First-principles data

formula, symmetry, case, method, remark, result
HfTi3C2N2, R-3m, "neutral Hf-on-Ti antisite (next to 3 C and 3 N), 32-atom cell", HSE06, -, DOS near EF (about ±0.4 eV) 0.253 states/eV per atom
Ca2Pd3Au, R-3m, "neutral H interstitial, 24-atom cell", HSEsol, -, DOS near EF (about ±0.4 eV) 0.299 states/eV per atom
Ru4Co7Ni, P3m1, "Cu substituting for Ru (site 3 of 4), 25% Cu", r2SCAN, -, DOS near EF (about ±0.4 eV) 0.950 states/eV per atom; spin polarization near EF -26.69 %; total spin magnetic moment of the cell 13.45 μ_B; maximum local spin moment 1.970 μ_B
hexagonal nickel nitride, -, "P at the N position (P_N), P doping level: 25%", LDA, -, DOS near EF (about ±0.4 eV) 0.641 states/eV per atom
La5RuSn2, "Pbam, No. 55", -, HSE06, -, DOS near EF (about ±0.4 eV) 0.691 states/eV per atom
V5Si3, I4/mcm, -, HSE06, -, DOS near EF (about ±0.4 eV) 0.477 states/eV per atom
LaIr3Zn2, P6/mmm, -, HISS, -, DOS near EF (about ±0.4 eV) 0.458 states/eV per atom
SnSTe, "Pmc2_1, No. 26", -, LDA, -, DOS near EF (about ±0.4 eV) 0.286 states/eV per atom
Nb3V2CN4, "P3m1, No. 156", -, optB88-vdW, -, DOS near EF (about ±0.4 eV) 0.399 states/eV per atom
Co13Ni3, "Amm2, No. 38", "neutral Ni-site vacancy (V_Ni) (next to 10 Co and 2 Ni), simulation box of 32 atoms", PBEsol, -, DOS near EF (about ±0.4 eV) 1.010 states/eV per atom; spin polarization near EF -56.93 %; total spin magnetic moment of the cell 45.46 μ_B; maximum local spin moment 1.705 μ_B
Ta2WN3, P-6m2, "neutral W vacancy, 24-atom cell", PBEsol, -, DOS near EF (about ±0.4 eV) 0.282 states/eV per atom
Zr5In3, "Cmmm, No. 65", -, HSE12, -, DOS near EF (about ±0.4 eV) 0.586 states/eV per atom; isotropic shear modulus μ (Hill approximation) 48.05 GPa; Young's modulus (Voigt–Reuss–Hill average) 124.0 GPa; Poisson's ratio νH in the Hill approximation 0.290
manganese, "Fm-3m, No. 225", "substitutional Cr (Cr_Mn), 1 in every 27 substituted", SOGGA, -, DOS near EF (about ±0.4 eV) 1.448 states/eV per atom
ZrCo4Au, "F-43m, No. 216", "neutral Au-site vacancy (V_Au), simulation box of 24 atoms", WC, -, DOS near EF (about ±0.4 eV) 1.286 states/eV per atom; spin polarization near EF -64.92 %; maximum local spin moment 1.360 μ_B
Ca4Zn3Sn, "R-3m, No. 166", "Ga at the Zn position (Ga_Zn) (8-fold site), 1 in every 12 substituted", PBEsol, -, DOS near EF (about ±0.4 eV) 0.559 states/eV per atom
PdAg5Sn2, P3m1, "neutral Sn vacancy (next to 3 Ag, 3 Pd and 6 Sn), 32-atom cell", r2SCAN, -, DOS near EF (about ±0.4 eV) 0.338 states/eV per atom
Ca2Pd6Sb, "C2/m, No. 12", -, HISS, -, DOS near EF (about ±0.4 eV) 0.355 states/eV per atom
AuSnSb, "Pbca, No. 61", -, PBEsol, -, DOS near EF (about ±0.4 eV) 0.306 states/eV per atom
Mg4Pd9AuP4, "Cmmm, No. 65", intermediate pair configuration, r2SCAN+D3(BJ)-ATM+SOC, -, DOS near EF (about ±0.4 eV) 0.231 states/eV per atom
MoNi5, "Cmmm, No. 65", "Pt at the Ni position (Pt_Ni) (site 3 of 3), 1 in every 30 substituted", r2SCAN+rVV10, -, DOS near EF (about ±0.4 eV) 1.022 states/eV per atom
Ca8As5S, "I-4, No. 82", "Sn at the As position (Sn_As) (site 2 of 2), 1 in every 10 substituted", HSE06, -, DOS near EF (about ±0.4 eV) 0.100 states/eV per atom
L10 VIr, P4/mmm, "Ni substituting for V, 1 in 16", PBEsol, -, DOS near EF (about ±0.4 eV) 1.029 states/eV per atom; spin polarization near EF -0.18 %; maximum local spin moment 0.661 μ_B
RuCo2Ni2RhAl6, "Pmm2, No. 25", -, PBEsol, -, DOS near EF (about ±0.4 eV) 0.416 states/eV per atom; spin polarization near EF 0.81 %; isotropic shear modulus μ (Hill approximation) 100.1 GPa; Young's modulus (Voigt–Reuss–Hill average) 255.4 GPa; largest normal-mode wavenumber at the simulation cell's Brillouin-zone center 421.1 1/cm; maximum local spin moment 0.445 μ_B
Cs2IrClBr5, I4mm, -, LDA, -, DOS near EF (about ±0.4 eV) 0.786 states/eV per atom; spin polarization near EF -20.29 %; maximum local spin moment 0.514 μ_B
Ta2Ru, Cmcm, "neutral Ta vacancy (next to 4 Ru and 10 Ta), 36-atom cell", HISS, -, DOS near EF (about ±0.4 eV) 0.384 states/eV per atom
Ti2AlN, "P6_3/mmc, No. 194", "Li at the Al position (Li_Al), 1 in every 8 substituted", PBEsol, -, DOS near EF (about ±0.4 eV) 0.499 states/eV per atom
V13W3, "Amm2, No. 38", "Mo at the W position (Mo_W) (next to 12 V and 2 W), 1 in every 6 substituted", PBEsol, -, DOS near EF (about ±0.4 eV) 1.374 states/eV per atom
RhPtCu2, Cm, "Fe substituting for Pt, 1 in 9", r2SCAN, -, DOS near EF (about ±0.4 eV) 0.821 states/eV per atom; spin polarization near EF -19.27 %; maximum local spin moment 3.309 μ_B
Ti4SiN2, "Cmcm, No. 63", "neutral N interstitial (N_i), simulation box of 42 atoms", BEEF-vdW, -, DOS near EF (about ±0.4 eV) 0.508 states/eV per atom
Ca2IrSi, "R3m, No. 160", -, HSE06, -, DOS near EF (about ±0.4 eV) 0.592 states/eV per atom
La8SnBi4Te3, "R-3m, No. 166", "Mo at the Bi position (Mo_Bi) (site 1 of 2), 1 in every 8 substituted", LDA, -, DOS near EF (about ±0.4 eV) 0.450 states/eV per atom
ZnIn2, "Fm-3m, No. 225", "Sn at the In position (Sn_In), 1 in every 16 substituted", PBEsol, doubtful, DOS near EF (about ±0.4 eV) 0.319 states/eV per atom